According to harmonic transition-state theory on r2SCAN+rVV10//rev-vdW-DF2, the reaction Co(EtCp)2* + H* → Co(EtCp)* + EtCpH* on Si-terminated CoSi2(111) (EtCpH: 1-ethylcyclopentadiene) (remark: the same calculation in rev-vdW-DF2 missed its lab check on barriers; the path may rise further; only an estimate, as no saddle converged) has a log10 of the forward reaction rate per site in s⁻¹ at unit coverages and 200 °C of -8.2, a log10 of the forward reaction rate per site in s⁻¹ at unit coverages and 300 °C of -4.4, a log10 of the forward reaction rate per site in s⁻¹ at unit coverages and 400 °C of -1.7 and a log10 of the reverse rate constant in s⁻¹ at 300 °C, per site at unit coverages of -15.6.